Simulation summary

| crystal | system | theory | remark | principal ²⁵Mg hyperfine value (smallest in size) [MHz] | principal ²⁵Mg hyperfine value (middle in size) [MHz] | principal ²⁵Mg hyperfine value (largest in size) [MHz] |
|---|---|---|---|---|---|---|
| MgO | Ti atom occupying a Mg lattice site next to a Mg vacancy, charge -1, spin 1/2, about Cs symmetry, nucleus: Mg with 6 O at 2.09 to 2.12 Å, 3.04 Å from the atom with the most spin, mean of 2 alike | HSE06 | the isotropic part lacks core polarization | -0.19 | -0.19 | -0.66 |